First-principles data

DFT-LDA predicts that tetragonal Co1 Ni2 Pt2 in I4mm has a DOS near EF (about ±0.2 eV) of 1.413 states/eV per atom, a spin polarisation of the electronic states near the Fermi level of -53.39 % and a largest atomic spin magnetic moment of 1.760 Bohr magnetons.
r2SCAN+rVV10+SOC predicts that CdPb2As2 in R-3m (on the lattice of CdSn2As2) has a DOS near EF (about ±0.2 eV) of 0.249 states/eV per atom.